Calculated properties

compound & system & method & remark & net Bader charge of the phosphorus atom under attack [e] & Bader atomic charge of O in the double bond [e] & atoms-in-molecules (AIM) net charge of the molecule's attacking hydrogen [e] & QTAIM charge of the transferred H atom [e] \\
\hline
BPSG with an atomic ratio B:P:Si = 3:2:14 (modeled as Si$_{28}$B$_6$P$_4$O$_{75}$) & reaction P=O + H2 → P(H)-OH of one molecule with one P=O bond, at one 1.46 Å bond picked as typical, with the attacked P bonded to 4 O, and the double bond's O to 1 P, in the product & r²SCAN+rVV10 & the glass is a bond-switching model & 3.57 & -1.38 & -0.54 & 0.64 \\